Calculated properties

1. baddeleyite-type HfO2, C interstitial (C_i), spin state with total moment 0 μB for defect charge +4 and 1 μB for defect charge +3, metastable form of the defect at charge +4: DD-r²SCAN (remark: one charge is never the lowest (negative U); such values missed their lab check) PL FWHM (0 K, electron capture, initial charge +4) 0.54 eV